DFT results

formula & symmetry & system & method & remark & result \\
\hline
hafnium dioxide & Pca2$_1$ & native O interstitial complexed with a native O interstitial, charge +1, spin 1/2, about C1 symmetry, nucleus: O with 3 Hf at 2.04 to 2.18 Å, 2.44 Å from the atom with the most spin & DD-PBE0 on HSE06 geometries & this charge is never the stable one; the electron may be partly the host's own & ¹⁷O isotropic hyperfine coupling constant -5.87 MHz; anisotropic part b of the ¹⁷O hyperfine interaction (A∥ = a$_{iso}$ + 2b) -9.46 MHz; ¹⁷O quadrupole coupling constant 1.33 MHz; spin density integrated over the atom's Voronoi cell 0.054 electrons \\
monoclinic zirconium oxide & P2$_1$/c & Ir substituting for Zr, charge +3, spin 2, about C1 symmetry, nucleus: O with 1 Ir at 1.86 Å and 2 Zr at 2.20 to 2.26 Å, 1.86 Å from the atom with the most spin & r2SCAN on HSE06 geometries & in a test radical the isotropic part was over 25% off the all-electron value & ¹⁷O isotropic hyperfine coupling constant -9.86 MHz; anisotropic part b of the ¹⁷O hyperfine interaction (A∥ = a$_{iso}$ + 2b) 6.24 MHz \\
alpha-aluminium oxide & R$\bar{3}$c & Zn substituting for Al complexed with F substituting for O, charge +1, spin 1/2, about C1 symmetry, nucleus: O with 4 Al at 1.87 to 2.03 Å, 2.51 Å from the atom with the most spin & PBEsol on HSE06 geometries & - & ¹⁷O isotropic hyperfine coupling constant -8.31 MHz; anisotropic part b of the ¹⁷O hyperfine interaction (A∥ = a$_{iso}$ + 2b) -20.1 MHz; ¹⁷O quadrupole coupling constant -1.03 MHz; spin density integrated over the atom's Voronoi cell 0.125 electrons \\
hafnium zirconate & Pc & O vacancy complexed with La substituting for Hf, polar orthorhombic phase, Hf and Zr in alternate (001) planes, charge 0, spin 1/2, on the O site with 2 Hf and 1 Zr at a mean 2.11 Å, about C1 symmetry, nucleus: O with 2 Hf at 2.12 to 2.24 Å and 2 Zr at 2.15 to 2.20 Å, 2.2 Å from the atom with the most spin & DD-PBE0 on HSE06 geometries & - & ¹⁷O isotropic hyperfine coupling constant -10.4 MHz; anisotropic part b of the ¹⁷O hyperfine interaction (A∥ = a$_{iso}$ + 2b) -1.44 MHz; ¹⁷O quadrupole coupling constant -1.24 MHz; spin density integrated over the atom's Voronoi cell 0.011 electrons \\